Relaxed structures from a DFT study of N on O's site near the interface of amorphous SiO2 on amorphous InGaZnO4

They can include metastable forms and reference structures, such as a clean host or a free molecule. Learned potentials proposed many of the starting structures, and made any amorphous part.

A periodic cell (Ga40In40NO299Si70Zn40, charge +3, net moment 2 μB), relaxed in HSE06:
490
Lattice="11 11 0 -11 11 0 0 0 26.3236" pbc="T T T"
Si 9.349 10.122 0.04
O 4.76 10.304 0.025
O 7.654 9.977 0.114
Si -1.672 10.058 0.103
O -6.242 10.332 0.066
O -4.105 15.568 0.051
O -3.363 9.977 0.21
O -1.187 11.521 0.397
O 6.72 12.906 0.409
O 1.554 7.489 0.527
O 9.766 11.575 0.461
Zn -2.087 13.124 0.54
Zn 0.459 16.82 0.544
O 1.58 18.5 0.521
Zn -2.166 2.167 0.606
Zn 0.447 5.805 0.579
O -4.229 12.908 0.557
O 4.645 14.762 0.581
O 2.167 2.502 0.739
Ga 6.298 11.156 0.674
O 2.15 13.498 0.718
O -6.32 14.758 0.65
O -8.88 10.439 0.824
O 2.136 10.435 0.817
Ga -4.717 11.157 0.75
In -5.593 5.8 0.915
In 5.413 5.825 0.955
O -1.456 6.031 1.024
O -1.442 17.064 0.977
O -4.324 7.444 1.137
O 6.671 7.482 1.092
O -0.96 20.053 1.079
O -0.996 9.033 1.19
In -2.347 18.643 1.814
In -2.364 7.581 1.914
Ga 0.916 8.735 1.905
Zn 3.019 14.879 1.95
Ga 0.937 19.766 1.866
Zn 3.012 3.88 1.973
O -1.889 14.235 2.114
O -1.916 3.231 2.195
O 1.073 4.75 2.203
In -9.102 12.016 2.199
In 1.896 12.01 2.174
O 1.078 15.757 2.166
O 6.043 10.818 2.441
O -4.974 10.788 2.511
Zn 4.586 9.43 2.637
O 4.306 5.434 2.7
Zn -6.415 9.41 2.721
O 4.336 16.442 2.683
O -8.285 8.485 2.839
O 2.687 8.487 2.838
Ga -0.274 14.63 2.834
Ga -0.291 3.634 2.879
O -0.029 7.507 3.119
O -10.273 10.287 3.123
O 0.728 10.277 3.129
O -0.023 18.537 3.073
O 6.012 13.893 3.194
O 3.501 10.96 3.336
O 0.476 13.039 3.324
Zn -3.145 13.469 3.286
O -4.995 13.845 3.263
O 0.509 2.064 3.397
O -7.519 10.953 3.382
O -7.836 13.546 3.438
O 3.142 13.552 3.424
Zn 7.867 13.545 3.478
O 8.172 8.595 3.588
Zn 3.652 7.027 3.733
O -2.83 8.559 3.683
Zn -3.591 10.308 3.84
Zn 7.419 10.348 3.783
Ga -5.469 15.522 3.812
Ga 5.564 15.556 3.806
Zn 0.821 16.948 3.83
Zn 3.666 18.016 3.752
Zn 0.827 5.93 3.875
O -4.007 16.627 3.86
O -3.973 5.661 3.956
In -5.997 12.218 4.044
In 5.026 12.253 3.963
Ga 2.235 9.871 4.142
O 5.125 8.272 4.183
Ga -8.789 9.843 4.154
O -2.461 11.885 4.183
O 8.554 11.876 4.223
O -5.873 8.256 4.29
O -0.649 4.586 4.493
O -0.628 15.548 4.469
In -0.379 0.63 4.645
In -0.376 11.639 4.613
Zn 6.835 7.445 4.719
In -1.032 8.175 4.807
In -1.066 19.19 4.754
Zn -4.157 7.438 4.871
O 2.403 17.154 4.931
O 2.411 6.195 4.975
Ga -8.526 13.214 5.123
Ga 2.535 13.209 5.137
O 6.188 10.96 5.223
O -4.805 10.938 5.286
In -2.576 15.976 5.275
In -2.584 4.992 5.403
O -9.305 11.566 5.435
O 1.708 11.571 5.397
O -6.251 15.617 5.486
O 4.776 15.614 5.474
O 7.319 14.211 5.604
O -8.46 9.012 5.715
O 2.626 9.059 5.712
O -0.586 9.905 5.73
O -3.718 14.264 5.691
O -0.589 20.879 5.735
O -2.456 17.979 5.768
O -2.382 6.991 5.89
Zn 5.057 9.42 5.859
O -6.846 12.887 5.923
O 4.227 12.881 5.87
Zn -5.932 9.35 5.968
O 0.139 18.033 6.108
O 1.816 3.592 6.193
O 0.226 7.084 6.188
O -0.921 1.903 6.285
Zn -0.15 3.695 6.276
Ga 3.101 4.952 6.268
In 7.899 12.249 6.325
In -3.095 12.286 6.272
O -0.912 12.884 6.273
O 1.867 14.558 6.26
Zn -0.144 14.681 6.289
Ga 3.143 15.983 6.263
Ga 1.953 7.554 6.525
Ga 1.848 18.512 6.508
O 6.165 8.011 6.809
Ga -5.367 14.558 6.761
Ga 5.692 14.59 6.755
O -4.759 7.993 6.964
In 1.993 10.524 7.246
O -1.518 4.821 7.317
In -9.026 10.49 7.256
O -1.612 15.822 7.257
O 3.154 6.417 7.436
O -6.816 10.173 7.519
O 4.266 10.21 7.509
O 8.053 10.55 7.548
O -4.913 12.843 7.532
O 2.916 17.349 7.451
Ga -1.03 17.65 7.504
Ga -0.963 6.661 7.554
Zn -1.034 9.923 7.6
O -2.934 10.628 7.593
Ga -6.546 11.993 7.613
Ga 4.506 12.042 7.59
O 6.14 12.89 7.584
Zn -1.054 20.888 7.621
O -4.357 4.957 7.696
Zn 5.237 6.622 7.829
Ga 7.448 8.814 7.838
O -4.562 15.96 7.791
O 3.935 3.944 7.933
Ga -3.466 8.874 7.906
O 4.021 14.901 7.902
O 1.688 8.634 8.214
O 2.754 12.276 8.199
O -1.858 19.141 8.232
O 1.572 19.622 8.204
Zn -0.599 1.718 8.264
O -1.757 8.188 8.293
Zn -0.636 12.693 8.292
Zn -5.254 6.637 8.402
O -10.703 11.012 8.411
O -8.254 12.292 8.37
O -2.519 13.259 8.399
Ga 2.393 14.048 8.421
O 0.303 10.996 8.453
O 8.515 13.254 8.46
Ga -3.058 15.065 8.499
Ga 2.427 3.092 8.61
Ga -2.971 4.064 8.606
O 0.553 14.283 8.704
O 0.599 3.273 8.818
O 0.405 6.157 8.849
O 0.297 17.2 8.819
Ga -4.132 12.349 9.203
O 4.404 7.639 9.381
Ga 6.863 12.501 9.369
In 2.282 17.957 9.392
In 2.283 6.971 9.461
O -6.642 7.595 9.478
O -4.156 9.009 9.622
O 6.752 9.011 9.565
In 4.716 9.682 9.577
O -5.933 11.651 9.605
Ga -0.243 15.679 9.643
In -6.234 9.57 9.658
O 5.076 11.747 9.66
Ga -0.158 4.675 9.769
Zn 4.829 15.083 9.828
Zn 0.899 9.632 9.938
O -4.398 14.182 9.865
O 6.653 14.322 9.919
Zn -6.072 15.193 9.924
O -2.092 15.82 9.903
Zn 0.897 20.588 9.929
O -2.006 4.926 9.97
O 3.1 14.052 10.233
O -7.794 14.142 10.393
O -4.715 6.099 10.453
O 3.437 16.571 10.605
O -8.111 10.047 10.695
O 2.877 10.152 10.698
O 10.19 10.225 10.673
O -3.355 11.605 10.706
In -7.861 12.086 10.703
O 3.496 5.738 10.847
In 8.25 9.633 10.793
O 7.737 11.736 10.838
In -2.639 9.587 10.903
O -0.677 10.257 10.919
O -4.768 16.788 10.882
In 3.184 12.159 10.961
Ga 4.894 6.962 11.067
O 1.386 8.021 11.105
O 1.373 18.99 11.107
Ga -3.071 5.855 11.233
Ga -6.233 6.7 11.324
O 0.444 15.907 11.345
Ga -2.997 16.704 11.295
O -1.215 2.572 11.421
O 0.646 4.964 11.433
O -1.202 13.371 11.432
Ga -0.591 0.842 11.526
In -3.223 13.549 11.482
Zn 2.297 15.265 11.525
O 1.197 1.27 11.624
O -2.038 7.313 11.69
O -2.008 18.158 11.721
Zn 2.528 4.375 11.836
In 7.742 13.733 11.775
Ga -0.356 11.812 11.877
O 4.768 8.529 12.02
O 1.314 12.561 11.992
O -6.241 8.45 12.075
O 5.736 13.539 12.333
In 0.158 17.842 12.34
In 0.086 6.965 12.353
O -3.379 4.671 12.608
In -8.287 8.894 12.643
O -5.008 13.528 12.649
Zn -0.668 14.829 12.636
O -2.891 15.347 12.585
Zn -0.376 3.827 12.684
In 2.695 9.095 12.661
O 7.581 9.448 12.742
O -3.475 9.506 12.82
O -7.333 12.015 12.831
O 3.637 12.135 13.034
O 4.58 16.71 13.09
O 9.963 11.04 13.235
O 2.211 17.878 13.379
Ga -5.245 9.149 13.536
Ga 5.756 9.247 13.486
O -1.123 11.079 13.473
Zn 7.932 11.224 13.524
Si -5.929 12.471 13.475
Si 5.143 12.559 13.508
O 2.461 15.177 13.454
Zn -2.478 18.902 13.504
O 2.565 3.411 13.555
N 2.106 7.092 13.596
Zn -2.506 7.926 13.58
O 5.973 11.158 13.587
In -9.362 12.383 13.64
O -0.55 19.391 13.629
O -0.716 5.506 13.686
O -0.641 8.432 13.733
O 1.318 10.232 13.735
O -0.633 16.497 13.745
O -9.631 10.231 13.787
O -5.079 11.15 13.798
Zn -3.094 11.177 13.8
O 8.268 13.07 13.938
In 5.969 15.24 13.911
Si 3.124 16.624 13.894
In 1.926 13.067 13.981
O -0.07 2.551 14.142
Si -0.217 20.892 14.063
Si -0.184 9.913 14.188
O -0.169 13.677 14.177
In -4.089 14.719 14.223
O -4.302 7.759 14.44
O 6.614 7.806 14.367
O 4.088 9.34 14.436
O -2.826 13.042 14.381
O -6.9 9.232 14.522
O 2.089 7.091 14.803
O -6.217 13.527 14.762
O 5.139 13.539 14.761
Si -1.512 2.489 14.93
Si -7.667 14.309 14.972
Si -1.432 13.509 15.144
Si -1.22 5.424 15.224
O -4.79 16.287 15.16
Si -1.223 16.474 15.227
O -2.433 17.577 15.309
O -1.876 3.971 15.46
O -2.324 6.605 15.485
O 3.397 16.657 15.484
Si -4.086 17.68 15.487
O 3.418 4.753 15.646
O -4.634 5.303 15.552
O -1.945 15.031 15.553
O -0.73 21.036 15.595
Si -3.975 6.719 15.669
O -0.599 10.046 15.759
O -8.523 13.131 15.805
Si 4.069 9.75 16.02
O 2.082 13.015 15.957
Si -6.896 9.707 16.082
O -1.289 1.52 16.191
O 0.04 5.569 16.206
O -5.565 10.589 16.337
O 5.389 10.648 16.252
O -0.046 16.725 16.252
O -8.203 10.631 16.384
O -1.155 12.55 16.392
O 2.754 10.538 16.485
O -3.035 10.777 16.567
O 7.886 10.754 16.566
Si 9.48 10.988 16.637
Si -1.425 10.988 16.766
O 6.567 7.163 16.972
O 4.262 8.466 16.963
Si 3.564 16.125 17.01
O -4.386 7.426 17.058
O -6.812 8.512 17.141
Si 2.472 12.015 17.13
Si -8.417 12.062 17.105
O 4.386 14.762 17.053
Si 3.557 4.93 17.27
Si -4.43 11.124 17.335
Si 6.487 11.225 17.266
O 6.312 12.824 17.404
O -4.645 12.729 17.529
O -6.458 14.693 17.549
O 2.07 15.943 17.625
Si 0.532 5.438 17.722
Si 0.562 16.498 17.718
O 2.037 4.811 17.806
Si 5.215 7.492 17.803
O 4.302 6.17 17.932
Si -5.774 7.512 17.896
O -9.775 12.158 17.93
Si 4.955 13.557 17.938
O 3.791 12.439 17.984
O 4.406 17.138 17.955
O 10.06 10.722 18.109
O -7.181 12.337 18.096
O 1.291 11.919 18.226
O 0.546 6.936 18.324
O -1.009 10.69 18.279
Si -5.942 13.372 18.268
O 0.551 17.981 18.356
O -0.403 15.489 18.536
O -0.484 4.502 18.555
O 6.399 10.58 18.742
O -4.532 10.481 18.801
Si 0.02 0.729 18.936
Si -0.006 11.662 19.12
O 5.742 8.091 19.213
O -0.886 2.006 19.306
O -5.297 8.052 19.352
O -0.875 13.004 19.363
O 5.324 14.119 19.413
O 2.584 8.073 19.598
O 2.582 19.095 19.674
Si -0.681 3.517 19.818
Si 1.153 7.335 19.753
O -5.59 13.758 19.784
Si -0.649 14.525 19.814
Si 1.132 18.382 19.792
Si 5.833 9.592 19.873
Si -5.15 9.555 19.969
O -10.398 11.018 20.246
O 4.309 9.909 20.317
O -6.671 9.935 20.394
O 3.14 3.9 20.487
O 0.174 8.342 20.547
O 0.398 10.978 20.51
O 3.109 15.052 20.457
O 0.145 19.429 20.521
O 1.395 5.976 20.581
O 1.293 17.033 20.645
O 0.649 3.491 20.722
O -1.931 4.002 20.729
O 0.657 14.51 20.745
Si 4.688 14.861 20.68
O -1.918 15.046 20.693
Si -7.682 8.8 20.941
Si 3.338 8.751 20.867
Si -6.309 14.714 20.872
O -5.708 16.219 20.936
O 5.271 16.36 20.892
Si 1.795 4.523 21.126
Si 1.765 15.582 21.143
O 6.687 9.736 21.227
O -4.28 9.729 21.3
Si 0.644 20.777 21.278
Si 0.652 9.655 21.385
O 4.104 7.571 21.677
O -6.953 7.636 21.804
O -8.837 9.54 21.797
O 2.211 9.457 21.778
O 4.947 14.003 22.02
Si 5.065 6.345 22.085
Si -5.978 6.386 22.111
Si -2.214 3.899 22.318
O -6.145 13.982 22.29
Si -2.198 14.966 22.283
O 6.529 6.921 22.39
O -4.524 6.958 22.462
O -0.286 21.044 22.543
O 7.517 13.956 22.59
O -3.528 14.11 22.583
O 1.972 4.687 22.713
O 1.924 15.712 22.733
O -2.08 7.989 22.842
O -0.145 9.769 22.76
Si -4.217 10.343 22.814
Si 6.675 10.337 22.752
O 5.969 11.789 22.847
O -2.075 19.093 22.828
O -4.863 11.822 22.896
O -0.858 3.393 23.03
O -2.495 5.36 23.011
Si 6.059 13.384 23.003
O -0.872 14.389 22.997
O -2.384 16.444 22.972
O -2.632 10.56 23.099
O 8.236 10.627 23.094
Si -4.886 13.405 23.119
Si -3.134 6.843 23.228
Si -3.089 17.899 23.19
Si 9.414 9.567 23.339
O 4.409 5.576 23.378
Si -1.549 9.418 23.423
O 4.386 16.536 23.362
O 6.029 9.316 23.801
Si 2.957 5.055 23.925
O -4.89 9.374 23.887
Si 2.934 16.049 23.926
O 5.725 13.83 24.529
Si -0.43 3.453 24.593
Si -0.439 14.449 24.557
O 2.376 6.337 24.741
O -5.159 13.787 24.662
O 0.751 2.383 24.838
O 3.002 3.704 24.835
O -3.39 6.904 24.838
O 0.724 13.363 24.818
O 2.969 14.686 24.811
O 2.389 17.339 24.756
O -3.378 17.923 24.797
O -1.233 20.55 24.908
O -1.326 9.354 25.012
O -8.148 9.094 25.086
O 2.832 9.076 25.079
O -8.018 11.925 25.132
O 2.967 11.913 25.113
O -0.112 15.938 25.149
O -0.112 4.95 25.171
O -1.875 14.193 25.31
Si 2.256 2.375 25.443
O -1.856 3.191 25.354
Si 2.232 13.358 25.423
In 6.192 8.436 25.596
In -2.293 16.275 25.642
In -2.295 5.267 25.67
Si 2.756 7.573 25.72
In -4.771 8.435 25.651
Si 2.78 18.585 25.716
Si -7.836 10.485 25.902
Si 3.156 10.472 25.88
Si 5.931 14.207 26.084
O -6.667 7.295 26.196
O 4.305 7.282 26.212
Si -5.007 14.208 26.206
O -4.145 4.55 26.28

A periodic cell (Ga40In40NO299Si70Zn40, charge +2, net moment 1 μB), relaxed in HSE06:
490
Lattice="11 11 0 -11 11 0 0 0 26.3236" pbc="T T T"
O -6.212 10.33 0.015
O 7.655 9.972 0.126
Si -1.663 10.057 0.105
Si 9.348 10.099 0.055
O -4.104 15.562 0.053
O -3.352 9.972 0.207
O -1.18 11.521 0.399
O 9.785 11.555 0.444
O 6.733 12.896 0.402
O 1.553 7.486 0.524
Zn -2.082 13.122 0.543
O 1.569 18.498 0.52
Zn 0.448 5.795 0.59
O -4.223 12.901 0.556
Zn 8.85 13.146 0.578
O -6.32 14.745 0.639
O 4.658 14.75 0.574
Zn 0.454 16.81 0.567
O 2.157 2.507 0.714
Ga -4.709 11.149 0.748
Ga 6.296 11.151 0.683
O 2.161 13.501 0.73
O 2.162 10.449 0.816
O -8.835 10.456 0.81
In -5.596 5.788 0.918
In 5.404 5.815 0.957
O -1.456 6.021 1.013
O -1.448 17.054 0.988
O -4.324 7.431 1.126
O 6.669 7.465 1.087
O -0.975 20.032 1.102
O -0.993 9.026 1.187
In -2.361 18.62 1.839
In -2.362 7.573 1.9
Ga 0.913 8.71 1.923
Ga 0.915 19.724 1.898
Zn 2.993 3.874 1.969
Zn 3.004 14.876 1.977
O -1.9 14.233 2.116
O -1.934 3.21 2.168
O 1.058 4.735 2.205
In -9.107 12.007 2.179
In 1.887 12.003 2.184
O 1.059 15.745 2.187
O 6.018 10.801 2.441
O -4.986 10.767 2.501
O 4.295 5.416 2.693
Zn -6.433 9.389 2.734
Zn 4.569 9.421 2.671
O 4.309 16.422 2.673
O -8.315 8.463 2.849
O 2.678 8.479 2.842
Ga -0.312 3.617 2.866
Ga -0.289 14.614 2.853
O -0.045 7.478 3.101
O 0.722 10.266 3.123
O -0.054 18.502 3.087
O 0.715 21.269 3.095
O 5.98 13.865 3.181
O 3.481 10.96 3.348
O 0.449 13.014 3.325
Zn -3.154 13.451 3.281
O -5.001 13.828 3.262
O 0.481 2.037 3.365
O -7.527 10.924 3.379
O -7.856 13.508 3.396
Zn 7.839 13.507 3.433
O 3.116 13.551 3.458
O 8.151 8.576 3.604
Zn 3.643 7.013 3.739
O -2.849 8.552 3.661
Zn -3.602 10.303 3.842
Zn 7.375 10.316 3.801
Ga -5.481 15.504 3.814
Ga 5.532 15.526 3.803
Zn 3.639 17.996 3.756
O -4.007 5.631 3.93
Zn 0.796 5.902 3.914
O -4.021 16.612 3.86
Zn 0.789 16.923 3.872
In -6.014 12.2 4.033
In 5.002 12.239 3.993
O 5.114 8.253 4.193
Ga -8.817 9.847 4.162
Ga 2.216 9.869 4.157
O 8.522 11.849 4.2
O -2.474 11.878 4.191
O -5.889 8.228 4.284
O -0.693 4.556 4.472
O -0.646 15.517 4.495
In -0.41 0.611 4.623
In -0.391 11.631 4.638
Zn -4.173 7.413 4.85
Zn 6.803 7.422 4.757
In -1.057 8.156 4.784
In -1.092 19.17 4.769
O 2.387 17.133 4.94
O 2.405 6.183 4.968
Ga -8.556 13.2 5.088
O 6.142 10.93 5.228
Ga 2.522 13.194 5.174
O -4.821 10.924 5.28
In -2.596 15.959 5.283
In -2.622 4.954 5.379
O -9.334 11.544 5.404
O 1.695 11.558 5.422
O -6.276 15.583 5.473
O 4.74 15.589 5.465
O 7.265 14.178 5.592
O -8.472 8.998 5.713
O 2.658 9.046 5.703
O -0.55 9.867 5.702
O -3.744 14.266 5.722
O -0.536 20.85 5.717
O -2.414 6.961 5.845
O -2.48 17.96 5.771
Zn 5.003 9.391 5.908
O -6.889 12.839 5.883
O 4.215 12.876 5.91
Zn -5.942 9.331 5.962
O 1.766 3.606 6.074
O 0.208 7.036 6.119
O 0.126 17.998 6.107
O -0.954 1.87 6.269
Zn -0.175 3.663 6.276
Ga 3.081 4.927 6.281
In 7.871 12.238 6.314
In -3.133 12.279 6.289
O -0.953 12.865 6.301
O 1.836 14.545 6.291
Zn -0.181 14.657 6.345
Ga 3.122 15.971 6.28
Ga 1.935 7.537 6.492
Ga 1.829 18.505 6.513
Ga 5.637 14.54 6.745
O 6.136 7.986 6.834
Ga -5.396 14.583 6.786
O -4.773 7.978 6.962
In -9.061 10.48 7.244
O -1.566 4.789 7.28
In 2.001 10.49 7.279
O -1.649 15.817 7.284
O 3.16 6.425 7.415
O 8.072 10.509 7.447
Ga -0.975 6.626 7.505
O -6.825 10.158 7.505
O -2.893 10.588 7.525
O -4.961 12.849 7.535
O 2.9 17.346 7.457
Ga -1.035 17.631 7.516
Zn -1.005 9.87 7.572
O 4.239 10.178 7.58
Ga -6.592 11.989 7.576
O 6.113 12.852 7.599
Zn -1.058 20.859 7.595
O -4.405 4.923 7.676
Ga 4.479 12 7.654
Ga 7.447 8.802 7.821
O -4.623 15.979 7.836
O 3.856 3.883 7.87
Ga -3.462 8.861 7.879
O 3.981 14.894 7.902
Zn 5.171 6.693 7.962
O 1.602 8.597 8.137
O -1.767 8.148 8.247
O 2.716 12.275 8.218
O -1.855 19.124 8.213
O 1.554 19.608 8.201
Zn -0.64 1.679 8.256
O -8.294 12.251 8.333
Zn -0.702 12.657 8.327
Zn -5.264 6.615 8.389
O -10.735 10.981 8.423
O -2.58 13.278 8.444
Ga 2.337 14.045 8.413
O 0.28 10.98 8.458
O 8.48 13.235 8.45
Ga -3.106 15.096 8.525
Ga -3.015 4.044 8.584
Ga 2.4 3.044 8.668
O 0.488 14.274 8.714
O 0.56 3.234 8.752
O 0.387 6.095 8.752
O 0.281 17.176 8.831
Ga -4.232 12.417 9.244
In 2.241 6.962 9.416
Ga 6.824 12.498 9.377
In 2.27 17.949 9.398
O -6.646 7.585 9.475
O 4.328 7.668 9.514
O 6.799 9.044 9.534
O -4.158 9.04 9.594
In -6.246 9.563 9.609
O -5.974 11.644 9.599
Ga -0.195 4.644 9.697
O 5.025 11.758 9.688
Ga -0.306 15.675 9.667
In 4.765 9.665 9.759
Zn 4.793 15.079 9.819
O -2.039 4.898 9.933
O -4.48 14.234 9.895
O 6.616 14.317 9.917
Zn -6.148 15.252 9.924
O -2.164 15.857 9.947
Zn 0.867 20.576 9.931
Zn 0.835 9.633 9.96
O 3.049 14.069 10.227
O -4.712 6.103 10.439
O -7.858 14.054 10.415
O 3.477 5.551 10.522
O 3.435 16.574 10.616
O -8.107 10.008 10.691
O 2.772 10.177 10.714
O 10.17 10.191 10.719
O -3.423 11.662 10.725
In -7.862 12.041 10.737
O 7.687 11.72 10.828
In 8.221 9.617 10.852
In -2.682 9.663 10.886
O -0.736 10.331 10.915
In 3.138 12.172 10.938
O 1.23 7.993 10.981
O -4.879 16.899 11.074
O 1.363 18.981 11.105
Ga -3.068 5.838 11.215
Ga -6.223 6.706 11.315
Ga 4.642 6.953 11.317
Ga -3.1 16.773 11.345
O -1.24 2.512 11.436
O 0.558 4.896 11.361
O 0.415 15.916 11.354
O -1.228 13.398 11.457
In -3.246 13.613 11.479
Zn 2.269 15.283 11.528
Ga -0.592 0.8 11.562
O 1.193 1.201 11.641
O -2.037 7.282 11.688
O -2.031 18.194 11.739
Zn 2.494 4.455 11.84
In 7.729 13.706 11.769
O 4.983 8.875 11.862
Ga -0.372 11.846 11.906
O 1.3 12.586 12.024
O -6.221 8.445 12.088
In 0.105 6.897 12.287
O 5.734 13.557 12.347
In 0.139 17.855 12.338
O -3.367 4.65 12.592
In -8.271 8.891 12.639
O -2.91 15.383 12.616
Zn -0.395 3.798 12.66
N 3.219 7.154 12.715
In 2.804 9.248 12.695
O -5.008 13.526 12.677
Zn -0.696 14.855 12.658
O -3.444 9.515 12.82
O 2.286 6.268 12.935
O 7.686 9.534 12.854
O -7.31 11.96 12.856
O 3.646 12.102 13.021
O 4.594 16.719 13.09
O 10.018 11.063 13.308
O 2.223 17.886 13.378
Zn -2.45 7.929 13.54
Ga -5.215 9.144 13.542
Ga 5.827 9.325 13.458
O -1.097 11.063 13.499
Si -5.919 12.455 13.497
Si 5.134 12.578 13.517
O 2.466 15.192 13.456
Zn -2.454 18.916 13.539
O 2.585 3.347 13.557
In -9.35 12.376 13.641
O -0.682 5.495 13.682
O -0.55 8.394 13.711
O 6.024 11.228 13.673
Zn 7.988 11.277 13.674
O -0.519 19.392 13.662
O -9.588 10.214 13.82
O 1.355 10.238 13.789
O -5.047 11.146 13.819
Zn -3.071 11.192 13.81
O -0.631 16.515 13.762
In 5.98 15.252 13.901
Si 3.138 16.636 13.89
In 1.945 13.093 13.991
O 8.299 13.129 14.008
Si -0.174 20.887 14.104
O -0.036 2.575 14.151
Si -0.152 9.887 14.193
O -0.162 13.692 14.183
In -4.107 14.724 14.238
O 6.601 7.773 14.298
O -4.247 7.761 14.432
O -2.814 13.058 14.405
O -6.861 9.226 14.541
O 4.169 9.385 14.459
O -6.211 13.509 14.79
O 5.064 13.585 14.75
Si -1.454 2.524 14.973
Si -7.665 14.299 14.98
Si -1.152 5.453 15.227
Si -1.417 13.521 15.16
O -4.771 16.275 15.233
Si -1.219 16.491 15.243
O -2.432 17.593 15.317
O -1.778 4.001 15.54
O -4.573 5.301 15.54
O -2.269 6.621 15.494
O 3.421 16.669 15.482
Si -4.091 17.699 15.464
O 3.419 4.762 15.633
O -1.916 15.042 15.589
O -0.676 21.026 15.644
Si -3.921 6.722 15.659
O -0.591 10.003 15.763
O -8.511 13.149 15.86
Si 4.11 9.774 16.036
O 2.092 13.052 15.97
Si -6.864 9.717 16.092
O -1.209 1.53 16.216
O 0.129 5.651 16.183
O 5.441 10.63 16.325
O -0.04 16.764 16.264
O -8.169 10.641 16.404
O -5.538 10.605 16.351
O -1.117 12.535 16.385
O 2.795 10.581 16.47
O -3.008 10.778 16.575
O 7.938 10.796 16.573
Si 9.538 11.003 16.664
Si -1.395 10.975 16.761
O 6.569 7.254 16.928
O -4.353 7.424 17.048
O 4.218 8.473 16.973
Si 3.585 16.145 17.009
Si 2.499 12.046 17.131
Si -8.382 12.068 17.134
O 4.411 14.785 17.062
O -6.775 8.528 17.158
Si 3.593 4.94 17.253
Si -4.399 11.136 17.342
Si 6.544 11.25 17.298
O 6.343 12.849 17.406
O -4.607 12.742 17.537
O -6.438 14.692 17.534
O 2.089 15.971 17.623
Si 0.58 5.48 17.71
Si 0.579 16.522 17.72
O 2.079 4.846 17.817
Si 5.223 7.525 17.785
O 4.358 6.172 17.915
Si -5.735 7.518 17.892
Si 4.983 13.579 17.941
O -9.728 12.147 17.982
O 3.818 12.464 17.988
O 4.433 17.152 17.955
O 10.088 10.736 18.147
O -7.139 12.338 18.121
O 1.326 11.929 18.234
O 0.588 6.972 18.328
O -0.971 10.691 18.276
Si -5.908 13.384 18.267
O 0.568 18.001 18.371
O -0.453 4.54 18.525
O -0.38 15.507 18.539
O -4.496 10.492 18.808
O 6.481 10.623 18.784
Si 0.045 0.749 18.97
Si 0.02 11.673 19.115
O 5.76 8.128 19.192
O -0.859 2.041 19.295
O -5.252 8.053 19.349
O -0.851 13.016 19.35
O 5.355 14.133 19.418
O 2.624 8.118 19.597
O 2.608 19.106 19.681
Si -0.66 3.557 19.791
Si 1.2 7.366 19.755
O -5.55 13.791 19.777
Si -0.627 14.535 19.81
Si 1.156 18.397 19.803
Si 5.879 9.615 19.879
Si -5.113 9.556 19.968
O 4.356 9.946 20.325
O -10.406 11.052 20.302
O -6.634 9.935 20.394
O 3.163 3.897 20.485
O 0.413 10.999 20.515
O 3.128 15.056 20.451
O 0.176 19.448 20.536
O 1.459 6.007 20.575
O 0.215 8.361 20.556
O 0.667 3.533 20.699
O -1.91 4.039 20.705
O 0.676 14.519 20.744
Si 4.706 14.865 20.683
O -1.896 15.048 20.693
O 1.318 17.044 20.653
Si -7.652 8.81 20.945
Si 3.376 8.792 20.87
Si -6.284 14.731 20.868
O -5.703 16.243 20.932
O 5.285 16.363 20.903
Si 1.825 4.544 21.115
Si 1.786 15.589 21.143
O 6.728 9.723 21.238
O -4.243 9.729 21.299
Si 0.671 20.79 21.306
Si 0.682 9.68 21.391
O 4.132 7.604 21.679
O -6.933 7.643 21.81
O 2.246 9.5 21.776
O -8.801 9.562 21.799
O 4.958 13.999 22.019
Si -5.961 6.391 22.121
Si 5.077 6.365 22.085
Si -2.196 3.92 22.294
O -6.115 13.995 22.283
Si -2.177 14.965 22.284
O 6.547 6.926 22.388
O -4.505 6.963 22.461
O 7.532 13.978 22.56
O -3.501 14.099 22.58
O -0.242 21.022 22.59
O 1.986 4.7 22.704
O 1.949 15.712 22.732
O -2.061 8.004 22.84
O -0.119 9.781 22.765
Si -4.19 10.346 22.811
Si 6.714 10.336 22.759
O 6.014 11.793 22.836
O -2.055 19.084 22.827
O -4.849 11.82 22.888
O -0.843 3.406 23.005
O -2.474 5.376 22.997
Si 6.085 13.388 22.994
O -0.85 14.395 23.001
O -2.375 16.441 22.969
O -2.606 10.576 23.097
O 8.275 10.623 23.102
Si -4.864 13.403 23.114
Si -3.115 6.857 23.228
Si -3.076 17.896 23.193
O 4.416 5.595 23.373
Si -1.526 9.43 23.424
Si 9.438 9.548 23.358
O 4.403 16.544 23.373
O 6.063 9.317 23.804
Si 2.964 5.067 23.92
O -4.855 9.366 23.879
Si 2.947 16.057 23.933
O 5.753 13.831 24.519
Si -0.418 3.452 24.572
Si -0.428 14.454 24.566
O 2.378 6.348 24.732
O -5.139 13.783 24.657
O 0.767 2.383 24.799
O 3.014 3.713 24.821
O -3.371 6.907 24.835
O 0.737 13.37 24.83
O 2.978 14.697 24.82
O 2.393 17.349 24.75
O -3.37 17.919 24.797
O -1.234 20.506 24.93
O -1.306 9.363 25.011
O -8.142 9.094 25.079
O 2.833 9.082 25.078
O -7.998 11.934 25.105
O 2.98 11.925 25.109
O -0.103 4.944 25.165
O -0.107 15.942 25.158
O -1.845 3.179 25.327
O -1.867 14.191 25.31
Si 2.267 2.379 25.423
Si 2.245 13.366 25.435
In 6.193 8.437 25.604
In -2.288 5.256 25.66
Si 2.755 7.579 25.72
In -4.774 8.436 25.652
In -2.294 16.273 25.651
Si 2.776 18.591 25.721
Si -7.813 10.494 25.88
Si 3.17 10.48 25.875
Si 5.946 14.201 26.08
O -6.674 7.295 26.207
O 4.305 7.28 26.21
Si -5.002 14.2 26.204
O -4.134 4.547 26.276
O 4.779 10.306 26.313
